Simulation summary

- TaCoBaO5 [C2/c]: r2SCAN+U sizes of spin moments (with spin-orbit coupling, Co) 2.85 μB
- Sn2MgO5 [Cmcm]: r2SCAN shifted to the HSE06 gap refractive index at 589 nm (along a) 1.83, refractive index at 589 nm (along b) 1.87, refractive index at 589 nm (along c) 1.86
- C15H12Cl2N2 [P-1]: r2SCAN+rVV10 nearest neighbours (C–H) 1.08 Å, nearest neighbours (C–C) 1.38 Å, nearest neighbours (C–N) 1.42 Å, nearest neighbours (C–Cl) 1.74 Å
- Pt4NiFe [Cmmm]: r²SCAN nearest neighbours (Fe–Pt) 2.61 Å, nearest neighbours (Ni–Pt) 2.61 Å
- tetragonal silver iodide [P4/nmm]: r2SCAN+rVV10 electron mass (in the ab plane) 0.24 m_e, electron mass (along c) 0.26 m_e [observed: AgI (phase not stated): electron mass 0.53 m_e (weighted average over directions)]
- Al13Tl3S21 [Cm]: r²SCAN electron mass (at 15° from [10−1]) 1.5 m_e, electron mass (along b) 1.8 m_e, electron mass (at 33° from the normal to the ab plane) 3.0 m_e
- RhAuTe4 [C2/m]: r2SCAN+rVV10 field gradient Vzz (Rh) 2.07 ×10²¹ V/m², field gradient's asymmetry (Rh) 0.06
- Ga5Rh6Sc [Cmmm]: r²SCAN nearest neighbours (Rh–Ga) 2.57 Å, nearest neighbours (Sc–Rh) 2.67 Å
- PtCa3N [Pnma]: r²SCAN (remark: metallic, and in good metals electrons carry most of the heat) bulk over shear modulus 2.07, longitudinal sound speed 4.55 km/s, transverse sound speed 2.46 km/s, mean sound speed 2.75 km/s, Debye temperature 296 K, minimum lattice thermal conductivity 0.69 W/(m K)
- Y3AsSe6 [Cmc21]: r2SCAN+rVV10 field gradient Vzz (As) -4.26 ×10²¹ V/m², field gradient's asymmetry (As) 0.56, quadrupole coupling size (As) 32.0 MHz, highest NQR line (As) 16.8 MHz
- C10H8Cl3NOS [P-1]: r2SCAN+rVV10 shifted to the HSE06 gap refractive index at long wavelengths 1.78, electronic permittivity 3.16, refractive index at 589 nm 1.81, birefringence at long wavelengths 0.240, birefringence at 589 nm 0.263, Abbe number 30
- SrMnTiP3O12 [Cc]: r2SCAN+U density 3.36 g/cm³
- VAmS3 [Pnma]: r²SCAN net magnetic moment 1.60 μB per atom
- Al2Ba3Se6 [C2/c]: HSE calculated least direct gap 3.51 eV, calculated band gap with spin-orbit coupling 3.44 eV
- Cu11Y6O24 [P-1]: r²SCAN elastic constant (C44) 69.0 GPa, elastic constant (C55) 96.6 GPa, elastic constant (C66) 56.6 GPa, elastic constant (C14) -11.8 GPa, elastic constant (C15) 42.6 GPa, elastic constant (C16) 13.7 GPa
- ZnRh2La3 [P4/mmm]: r²SCAN absorption of a small sphere in water (400 to 700 nm) 16 μm²/μm³, absorption of a small sphere in water (700 to 1350 nm) 5.1 μm²/μm³